{"formula": "N2H8PO3F", "sg": "Pna21", "xc": "r2SCAN+rVV10", "electron m* (∥ b) [m_e]": 0.53, "electron effective mass along the a axis [m_e]": 0.54, "effective mass of electrons along the crystallographic c axis [m_e]": 0.56}
{"formula": "MgGa2Se2S2", "sg": "R-3m", "xc": "r2SCAN+rVV10", "m_e* (∥ ab) [m_e]": 0.15, "effective mass of electrons along the crystallographic c axis [m_e]": 0.33}